When ordered Ta<sub>0.2</sub>Nb<sub>0.8</sub>N (Amm2) is calculated with WC, the density of states within about 0.4 eV of the Fermi level is 0.146 states/eV per atom. When the TlAlPAs (11-20) surface (P3m1) (t<sub>film</sub> = 4.1 Å) is calculated with DFT (PBEsol), the surface energy is 0.44 J/m2. We ran rev-vdW-DF2 on a neutral Mo-on-S antisite (site 3 of 4) in W3MoS8 (Pmm2) (24-atom cell, from the pure elements) and found that its formation energy is 5.35 eV. When Al2AsP (Pmc21) is calculated with DFT (PBEsol), the calculated band gap is 1.56 eV.